DFT results

crystal	symmetry	theory	DOS within ~0.4 eV of E$_F$ [states/eV per atom]
Pt4 Sc2 Zn3	C2/m	DFT-r2SCAN	0.315